Simulation summary

- tetragonal CsRbGeCl<sub>4</sub> [I4mm], under uniaxial strain of +2% in the [110] direction: hybrid DFT (HSE06) mean transverse normal strain -0.627 %